## initially clean TiN(100) with 8.4 O atoms added per nm², recoil ejection of TiO4 from the surface, E_kick = 29.64 eV away from the surface along its normal, on TiO₄ as a whole incl. bridging ligands, single run, 1 Ti-N and 4 O-Ti anchoring bonds, Ti 0.25 Å below the topmost atom, 0.71 nm² cell, 0 K
r2SCAN molecular dynamics results
maximum pull-back force F_max(TiO₄): 15.87 eV/Å
Δz(TiO₄) at peak force: 0.600 Å
TiO₄ exit angle relative to the normal as it clears the surface: 1 degrees
lateral KE of the ejected TiO₄ as it comes clear: 0.00 eV
KE_rot + KE_vib of TiO₄ as it clears the surface: 2.73 eV
slab kinetic energy as TiO₄ clears the surface: 2.54 eV